| formula | space group | case | functional | remark | result | measured |
|---|---|---|---|---|---|---|
| LiNbO3-type magnesium titanate | R3c | chromium replacing titanium (CrTi), 1 out of 8 | DFT (PBEsol) | - | calculated widest gap near the Fermi level 1.565 eV; calculated gap between filled and empty levels 0.000 eV | undoped MgTiO3 (R-3): band gap 3.7 eV (298 K) |
| InAl2NP2 | I-4m2 | neutral Al-on-P antisite, 30-atom cell | r2SCAN meta-GGA | - | calculated widest gap near the Fermi level 0.672 eV; calculated gap between filled and empty levels 0.068 eV | - |
| In1 P1 S2 Se2 | P1 | tellurium replacing sulfur (TeS) (site 1 of 2), 1 out of 12 | HSE06 hybrid DFT | - | calculated widest gap near the Fermi level 2.717 eV; calculated gap between filled and empty levels 2.717 eV | - |
| As1 In1 Te1 Zn1 | R3m | bismuth replacing tellurium (BiTe), 1 out of 7 | HSE06 hybrid DFT | - | calculated widest gap near the Fermi level 0.622 eV; calculated gap between filled and empty levels 0.000 eV | - |
| Hf1 Pt4 Sb4 Zr2 | Fmm2 | rhodium replacing platinum (RhPt), 1 out of 12 | r2SCAN meta-GGA | - | calculated widest gap near the Fermi level 1.038 eV; calculated gap between filled and empty levels 0.000 eV | - |
| ordered Hg0.2Zn0.8S | I-4 | neutral mercury-on-sulfur antisite defect (HgS) (next to 4 Zn), periodic cell with 30 atoms | HSE06 hybrid DFT | - | calculated widest gap near the Fermi level 2.583 eV | - |
| ordered K0.4Li0.6Br | C2/m | neutral vacancy on the bromine sublattice (VBr) (site 3 of 3), periodic cell with 30 atoms | HSE06 hybrid DFT | doubtful: the cell's symmetry or starting geometry may have kept it from a lower structure | calculated widest gap near the Fermi level 4.606 eV; calculated gap between filled and empty levels 0.430 eV; net spin moment of the cell 1 μB; largest spin moment on one atom 0.030 μB | - |
| KBi2SbO6 | R3 | As substituting for Sb, 1 in 4 | SOGGA11 | - | calculated widest gap near the Fermi level 3.218 eV; calculated gap between filled and empty levels 3.218 eV | - |
| InFeB2O6 | R-3 | Zn substituting for In, 1 in 4 | HSE06 hybrid DFT | not the ground state; doubtful: the run may have ended in a false, metastable or unconverged electronic or spin state | calculated widest gap near the Fermi level 2.936 eV; calculated gap between filled and empty levels 0.000 eV | - |
| Y2ScInN4 | Pmm2 | As substituting for N (next to 3 In, 2 Sc and 1 Y), 1 in 16 | DD-RSH-CAM | - | calculated widest gap near the Fermi level 1.277 eV; calculated gap between filled and empty levels 1.277 eV | - |
| cesium zirconate (Cs2ZrO3) | Cmcm | - | DD-RSH-CAM | - | calculated widest gap near the Fermi level 7.162 eV; calculated gap between filled and empty levels 7.162 eV | - |
| AgCuCdGeSe4 | I-4 | Au substituting for Cd, 1 in 4 | HSE06 hybrid DFT | - | calculated widest gap near the Fermi level 0.703 eV; calculated gap between filled and empty levels 0.000 eV | - |